DFT results

HSE06-D3(BJ) on r²SCAN+rVV10 geometries predicts that a bilayer of GaSe-type GaInS2 (S-Ga-In-S from the bottom) on PtSe2 in AbC AccA stacking (stacking sequence read from the bottom up, capital letters denote anions, lattice-matched by strain) (remark: not checked against measurements) has an electrostatic potential step (vacuum above minus below) of -323.9 mV.
TASK predicts that H-decorated P_Si near the (001) Si–Si$_{4}$O$_{5}$N$_{2}$ interface (1.0 Å deep in Si, measured from interface 1) (remark: one site in one model; one charge is only metastable; the same calculation in HSE06 missed its lab check) has a transition level above valence band of Si (+2/+1) of -0.11 eV, a transition level above valence band of Si (+2/0) of -0.30 eV and a transition level above valence band of Si (+1/0) of -0.50 eV.
DD-r²SCAN predicts that S on O's site in HfZrO4 (Pc) (on the O site with 2 Hf + 2 Zr neighbours at a mean 2.19 Å, net spin 0 μB at charge +4 and 1 μB at charge +3, in a metastable form at charge +3) (remark: it has rearranged away from the named sites; one charge is never the lowest (negative U); an unsure charge correction) has a mass-weighted displacement ΔQ between the charge states (+4/+3) of 5.48 amu^½ Å and a largest displacement of an atom between the charge states (+4/+3) of 0.69 Å.
HSE06 ΔSCF on r²SCAN+rVV10 geometries predicts that an N atom (in C8H24N4Ta; bonded to 2 C and Ta; N-C 1.45 Å, N-Ta 2.03 Å) of the adsorbed product of the step O-H* + Ta(NMe2)5 → O-Ta(NMe2)4* + HNMe2 on hydroxyl-terminated wurtzite ZnO(0001) with bridging OH at a surface density of 5.6 nm⁻² (adsorbate coverage of 0.92 per nm²) (remark: not checked against measurements; the slab has an unscreened polarization field; the product may have lower forms) has a core-level N 1s binding-energy shift (relative to N bonded to 2 C and Ta in gaseous Ta(NMe2)5, a mean over 5 such atoms) of -2.27 eV.
PBEsol ΔSCF on r²SCAN+rVV10 geometries gives a surface O atom (bonded to H and Ta, and to Ti of the adsorbate; 2.1 Å below the adsorbate-free surface's top heavy atom) beside the adsorbed product of the step O-H* + O-Ti(NMe2)3* → (O)2Ti(NMe2)2* + HNMe2 (earlier: Ti(NMe2)4 binds at O-H and loses NMe2 as HNMe2) on amorphous Ta$_{2}$O$_{5}$ with 4.7 OH groups/nm² (adsorbate coverage of 0.79 per nm²) (remark: its lab check passed, but had no case like this; one small patch, and a learned potential made the glass; the surface is metastable, as it has a lower form; the product may have lower forms) a core-level O 1s binding energy (from the vacuum level of the adsorbate-free surface, calibrated to one measured line) of 536.33 eV and a core-level O 1s binding-energy shift (relative to the substrate's own line) of 0.99 eV.
HSE06 on r²SCAN geometries gives an O atom (bonded to 2 In, 1 Ga and 1 Zn; 2.97 Å from the defect) at an O vacancy (charge 0; the missing O was bonded to 2 Ga and 1 Zn; nearest metals Zn at 1.3 Å, Ga at 1.5 Å, Ga at 2.9 Å, Ga at 3.2 Å and Ga at 3.3 Å) in amorphous mixed oxide of indium, gallium and zinc in the atomic proportions 1:4:1 (remark: such values missed their lab check; a learned potential made the glass) a quadrupole coupling C_Q of ¹⁷O of -2.21 MHz.
DFT-PBEsol gives the band of the Si-O stretch of OH bonded to Hf and Si (mixed with the torsion of OH bonded to Si; 2 modes per cell) at the reacting site before the step Hf-O-H* + Hf(NMe2)4 → Hf-O-Hf(NMe2)3* + HNMe2 (earlier: HfCl4 binds at O-H and loses Cl as HCl, then H2O replaces the grafted group's Cl with OH, releasing HCl (three times)) on alpha-cristobalite SiO$_{2}$ (101) surface carrying 4.9 × 10¹⁴ single silanols/cm² (computational cell 1.6 nm² in area) (remark: such values missed their lab check in r2SCAN+rVV10) a harmonic wavenumber (intensity-weighted mean) of 846 cm-1.
r²SCAN with half a core hole gives an O atom (of a hydroxyl; neighbours Ga at 1.87 Å (which has 5 O), In at 2.19 Å (5 O); H at 0.978 Å; 0.98 Å from the defect) at interstitial H (charge +1; as a hydroxyl; nearest metals Ga at 2.4 Å, Ga at 2.5 Å, In at 2.7 Å, Ga at 2.8 Å and Ga at 3.0 Å) in non-crystalline In-Ga oxide of metal composition In:Ga = 1:5 (smeared by 1 eV, energy axis anchored to the peak position measured for ZnO) (remark: not checked against measurements; a learned potential made the glass) a peak cross-section of the O K-edge absorption (the only peak) of 1.71 Mb.
DFT-HSE06 gives interstitial K in GeAsSe (Pnna) (remark: this charge state isn't settled) a distance from the K atom to its nearest neighbour, Se (charge +1) of 2.92 Å and a distance from the K atom to its nearest neighbour, Se (charge -1) of 2.93 Å.
PBEsol ΔSCF on HSE06 geometries predicts that an O atom (bonded to 1 Al at 1.75 Å and 2 Hf at 2.08 to 2.13 Å; 2.1 Å from the defect's centre; 0.6 Å into the amorphous Al2O3 from the interface) at an O vacancy (charge +2; 1.9 Å into the amorphous Al2O3 from the interface) in a stack of non-crystalline HfO$_{2}$ layer over a non-crystalline Al$_{2}$O$_{3}$ underlayer (remark: atoms' shifts narrowly missed their lab check; one small model of the interface; includes a wider rearrangement of the stack) has a core-level O 1s binding-energy shift (relative to the mean line inside the amorphous Al2O3 without the defect) of -0.07 eV, an initial-state part of the O 1s shift (relative to the mean line inside the amorphous Al2O3 without the defect) of 0.37 eV and a final-state (screening) part of the O 1s shift (relative to the mean line inside the amorphous Al2O3 without the defect) of -0.44 eV.
RPBE//rev-vdW-DF2 gives the reaction Rh(acac)3* → Rh(CH3C(O)CHC(CH2)O)(acac)2* + H* on Rh(211) precovered with 4.5 Si per nm² (1.78 nm² cell, acac: acetylacetonate) an energy of the transition state relative to the gas-phase reactant of 1.57 eV and an energy of the transition state less that on the clean surface, both relative to the gas of 0.23 eV.
HSE06 on r²SCAN geometries predicts that an O atom (bonded to 2 Ga and 1 Zn; 3.34 Å from the defect) at an O vacancy (charge 0; the missing O was bonded to 1 In, 1 Ga and 1 Zn; nearest metals Ga at 1.7 Å, Zn at 1.9 Å, In at 2.4 Å, Zn at 3.0 Å and Zn at 3.5 Å) in amorphous In-Ga-Zn oxide (In:Ga:Zn = 4:2:3) (remark: such values missed their lab check; a learned potential made the glass) has a quadrupole coupling C_Q of ¹⁷O of 4.78 MHz.
DFT-r2SCAN gives hydrogen interstitial (H_i) in amorphous In-Al oxide with In:Al = 2:1 (-1 charge state, OH with O bonded to In×3 (2.10/2.39/2.49 Å), d(H···O) = 1.93 Å to the next O) (remark: a learned potential made the glass; this method's wavenumbers just missed their lab check) a harmonic O-H stretch wavenumber of 3339 cm-1, a O-H bond length of 0.985 Å and a Bader charge of H of 0.59 e.
r²SCAN+rVV10 gives a single Na adatom on clean InP(110) a distance to the nearest P atom (at its lowest site) of 2.89 Å, a height above the clean surface's outermost atom (at its lowest site) of 1.19 Å, a Bader charge (at its lowest site) of 0.84 e and a magnitude of its Hirshfeld spin moment (at its lowest site) of 0.14 μB.
DFT (LDA) predicts that wurtzite AlN with 16.7% Mg and 16.7% Hf on the cation sublattice (Al$_{32}$Mg$_{8}$Hf$_{8}$N$_{48}$ SQS (one configuration), (0001) film strained biaxially by +3%, homogeneous +P to -P or reverse switching through the layered hexagonal structure) (remark: the same calculation in r2SCAN+rVV10 missed its lab check; real films switch at far lower fields) has an intrinsic coercive field from the path's steepest slope (forward) of 7.9 MV/cm and an intrinsic coercive field from the path's steepest slope (backward) of 7.3 MV/cm.
DFT-PBEsol gives the band of the bend of OH bonded to two Hf (the higher in wavenumber of 2 such; 2 modes per cell) at the reacting site before the step O-H* + ZrCl4 → O-ZrCl3* + HCl on hydroxylated monoclinic HfO2(-111), with 2.3 terminal OH and 2.3 bridging OH per nm² (1.3 nm² cell) (remark: such values missed their lab check in r2SCAN+rVV10) a harmonic wavenumber (intensity-weighted mean) of 1138 cm-1.